DFT results

crystal & space group & system & functional & remark & substitution energy [eV] \\
\hline
La2P4Pt3Ru & P-4m2 & Sc-on-La substitution (Sc_{La}), 1 in every 8 substituted & HSE06 & - & 1.52 \\
ordered NbAs0.25P0.75 & Cm & Te-on-As substitution (Te_{As}) (site 1 of 2), 1 in every 4 substituted & BEEF-vdW & doubtful: it includes the strain energy of another functional's geometry & 1.38 \\
zinc telluride & P6422 & Mg-on-Zn substitution (Mg_{Zn}), 1 in every 12 substituted & PBEsol & - & -0.88 \\
Ba2LaPd4Sn3 & C222 & Cs-on-Ba substitution (Cs_{Ba}), 1 in every 6 substituted & MACE-MPA-0 (machine-learned potential) & - & 1.69 \\
filled skutterudite As12LaRu4 & Im-3 & Sn-on-As substitution (Sn_{As}), 1 in every 24 substituted & rev-vdW-DF2 & doubtful: it includes the strain energy of another functional's geometry & 1.08 \\
Al3Au2Y3 & P31m & Pd-on-Au substitution (Pd_{Au}), 1 in every 6 substituted & PBEsol & - & -0.13 \\
Ir3La2Si4Ti & C222 & In-on-Si substitution (In_{Si}) (site 2 of 3), 1 in every 12 substituted & r²SCAN & - & 1.53 \\
stannite-type CuInS4Zn2 & - & Ga-on-Zn substitution (Ga_{Zn}), 1 in every 8 substituted & MACE-MPA-0 (machine-learned potential) & - & 0.55 \\
CaTl2O4 & Cmcm & Ge substituting for Tl, 1 in 12 & optB86b-vdW & doubtful: it includes the strain energy of another functional's geometry & -2.47 \\
CuO & P42/mmc & Br substituting for O, 1 in 16 & SevenNet-l3i5 (machine-learned potential) & - & 2.18 \\
Al4Ir2NiRu & P4mm & Cu-on-Ir substitution (Cu_{Ir}) (14-fold site), 1 in every 8 substituted & AM05 & doubtful: it includes the strain energy of another functional's geometry & 1.61 \\
InTi2 & Cmcm & Mg-on-In substitution (Mg_{In}), 1 in every 12 substituted & PBEsol & - & 1.11 \\
B4Ti3 & C2/m & Cl-on-B substitution (Cl_{B}) (9-fold site), 1 in every 20 substituted & LDA & doubtful: it includes the strain energy of another functional's geometry & 2.59 \\
ordered Sc0.875Al0.125N & P2/m & O-on-N substitution (O_{N}) (site 3 of 4), 1 in every 16 substituted & r²SCAN+rVV10 & - & -3.11 \\
wolframite-type gallium orthotantalate & P2/c & Sc-on-Ga substitution (Sc_{Ga}), 1 in every 4 substituted & r²SCAN & - & -4.59 \\
ordered In0.2Ga0.8Sb & I-4 & Si-on-Ga substitution (Si_{Ga}), 1 in every 12 substituted & r²SCAN & doubtful & 1.53 \\